DFT results

Crystal	Space group	Theory	Remark	ΔHf [eV atom⁻¹]	expt.
AgRuAu2	I-4m2	SevenNet-0 (machine-learned potential)	doubtful: it relaxed to a cell whose proportions differ from the given one's by over 8%	0.40	-
MgCrO4	Cmcm	r2SCAN	-	-2.28	MgCrO4 (phase not stated): formation enthalpy = -321.1 kcal/mol, or -2.321 eV/atom (298 K)
La2HfO5	C2/c	r2SCAN+D3(BJ)-ATM	doubtful: it includes the strain energy of another functional's geometry	-3.78	-
AgCu2Br4	I-4	MS2	doubtful: it includes the strain energy of another functional's geometry	-0.31	-
CaY2F8	C2/m	r2SCAN	-	-4.34	-
ZnAl2S4	P-42m	r2SCAN	-	-1.21	-
Ti2Ag2C	R-3m	LAK	doubtful: it includes the strain energy of another functional's geometry	-0.35	-
BeAu2Br4	I-42m	HSE06	-	-0.51	-
NiCu3	Cmmm	TM	-	0.01	-
SrGeN2	I-42d	PET-OMat-S+D3(BJ) (machine-learned potential)	-	-0.74	-
ordered Mg0.2Zn0.8O	I-4	r2SCAN	-	-1.87	-
SrNi2Si2N	I4/mmm	LDA	doubtful: it includes the strain energy of another functional's geometry	-0.90	-
Li2ZnBr4	I-4	optB88-vdW	-	-1.56	-
BaSrPb2O6	Imm2	TPSS	doubtful: it includes the strain energy of another functional's geometry	-1.79	-
ordered HgS0.75Se0.25	P3m1	r2SCAN	-	-0.23	-
Pb7SnS8	P4/mmm	PBEsol	-	-0.54	-